First-principles data

r2SCAN run on alpha-quartz SiO2 (P3221), C on O's site next to interstitial Na (remark: C_O–Na_i(+3) may not be converged; C_O–Na_i(+2) may not be converged; the host may rearrange around C_O–Na_i(+3)) finished: E(2+/3+) - E_VBM = -0.03 eV
HSE06 run on AgHg2GaS4 (I-42m), Mn on Ga's site finished: E(0/1+) - E_VBM = 0.11 eV, E_CBM - E(0/1+) = 1.08 eV, E(1−/0) - E_VBM = 0.35 eV, E_CBM - E(1−/0) = 0.84 eV